Calculated properties

[r²SCANh] Zr₃TiMo₈O₃₂ (#5): formation energy = -2.46 eV per atom
[DFT-PBEsol] Cr3Si-type V₃As, (111)-oriented surface: WF = 3.96 eV
[DFT-r2SCAN] BaSrLa₄Be₂O₁₀ (#4): formation energy = -3.36 eV per atom
[DFT (LDA)] Sc₃MgC (#221) (remark: the magnetic order is undecided): largest atomic magnetic moment = 0.08 Bohr magnetons, saturation magnetization = 0.08 T, absolute value of the spin polarization at EF = 3 %, energy of the lowest non-ferromagnetic order relative to the ferromagnetic state = 2 meV per magnetic atom
[r²SCAN+rVV10] BaCdSb₂ (#62), neutral missing Cd atom (VCd), Cd-rich chemical potentials: E_form = 1.11 eV
[r²SCAN+U] BaMnB2O5 (P21/c): net spin moment = 0.00 Bohr magnetons per atom
[DFT-r2SCAN] V₄GaC₃ (#194), C interstitial (Cᵢ): Eb of one added C atom = -2.50 eV, relaxation volume Ω_rel of an interstitial carbon atom = 5.5 Å3, M_tot(host cell + one C atom) − M_tot(host cell) = 0.00 Bohr magnetons
[DFT-r2SCAN] YInO3 (Pnma): rigidity modulus = 63 GPa, tensile modulus = 169 GPa